Computed values

## monteponite (CdO), (100) surface plane
r²SCAN results
surface energy: 0.77 J/m2
measured: CdO (Fm-3m): mean surface energy = 0.5 J/m² (rough surface enthalpy from heat of dissolution of powder, heat of solution calorimetry)

## KAuTe (0001) surface in P63/mmc
r2SCAN+rVV10 results
surface energy: 0.48 J/m2

## ThNF in P4/nmm, (103) surface
r2SCAN+D4 results
remark: perhaps lowered by a distortion
surface energy: 0.87 J/m2

## hcp Sc in P63/mmc, (10-10) surface
GGA-PBE results
surface energy: 1.20 J/m2

## marcasite-type CuSe2 (101) surface
r²SCAN results
surface energy: 0.25 J/m2

## beta-ThSi2 (10-10) surface
r2SCAN+rVV10 results
surface energy: 1.19 J/m2

## B2 ScMg (100) surface
r²SCAN results
surface energy: 1.12 J/m2

## AcS in P-6m2, (10-10) surface
r2SCAN+rVV10 results
surface energy: 0.75 J/m2

## CuAlTe2 in I-42d, (100) surface
r2SCAN+rVV10 results
surface energy: 0.62 J/m2

## InSnAsO6 (10-12) surface in P312
r2SCAN+rVV10 results
remark: may be polar
surface energy: 1.32 J/m2

## Pt2BeB2 in I4/mmm, (101) surface
GGA-PBE results
surface energy: 1.06 J/m2

## LaPt (10-11) surface in P-6m2
r2SCAN+rVV10 results
surface energy: 0.92 J/m2